Calculated properties

PdV4Te8 (R-3m) / r2SCAN+rVV10 / sizes of spin moments (with spin-orbit coupling, Pd) 0.37 μB / sizes of spin moments (with spin-orbit coupling, Te) 0.09 μB / net spin moment (with spin-orbit coupling) 1.49 μB per formula unit
ScHf4C3N2 (R-3m) / r²SCAN / colour CIELAB (L*) 65 / colour CIELAB (a*) -7 / colour CIELAB (b*) -2 / colour CIELAB (C*) 7
Rh3Zn2Ge (Cmmm) / r²SCAN / plasma frequency 4.77 eV / rms Fermi velocity 6.98 ×10⁵ m/s / resistivity times mean free path 17.6 ×10⁻¹⁶ Ω m² / lowest plasma frequency 4.58 eV / highest plasma frequency 4.90 eV / resistivity times mean free path along best axis 16.5 ×10⁻¹⁶ Ω m²
MgCu6Al8 (R-3) / r²SCAN / states at the Fermi level per eV per atom of its element (Cu 3d) 0.067 / states at the Fermi level per eV per atom of its element (Al 3p) 0.27
γ-sodium aluminum dioxide / r2SCAN shifted to the HSE06 gap / onset of direct absorption at 1 per μm 6.30 eV / calculated onset above band gap 0.84 eV / onset of direct absorption at 10 per μm 6.74 eV / direct absorption at 589 nm 0.00 per μm / efficiency of an ideal solar cell 0.5 μm thick by direct absorption 0.0 %
TlIn<sub>2</sub>NpCl<sub>6</sub> (C2/m) / r2SCAN+rVV10 / electron density of states mass 2.0 m_e / effective density of conduction states at 300 K 6.9e+19 per cm³ / distance to the next conduction band of its spin 0.01 eV / hole density of states mass 21 m_e / effective density of valence states at 300 K 2.4e+21 per cm³ / distance to the next valence band of its spin 0.15 eV
Ba2NbO3N (Cmcm) / r²SCAN / elastic constant (C44) 71.9 GPa / elastic constant (C55) 40.2 GPa / elastic constant (C66) 40.0 GPa
SrIrSi<sub>3</sub> (I4mm) / r²SCAN / elastic constant (C11) 169 GPa / elastic constant (C12) 74.3 GPa / elastic constant (C13) 81.2 GPa / elastic constant (C33) 208 GPa / elastic constant (C44) 63.3 GPa / elastic constant (C66) 58.4 GPa
KNa<sub>2</sub>SbSe<sub>4</sub> (I-42m) / r2SCAN+rVV10 / calculated least direct gap 1.77 eV / calculated band gap with spin-orbit coupling 1.73 eV
Ag<sub>3</sub>ZrCl<sub>7</sub> (Cm) / r2SCAN+rVV10 / calculated band gap 2.5 eV
Fr<sub>2</sub>AgF<sub>4</sub> (Cmce) / HSE06 / calculated band gap 2.5 eV
V<sub>3</sub>Co<sub>4</sub>Ga (P4/mmm) / r²SCAN / shear modulus 99.2 GPa / Young's modulus 257 GPa / Poisson ratio 0.29 / density 8.00 g/cm³ / hydrostatic bulk modulus 208 GPa / universal anisotropy index 0.53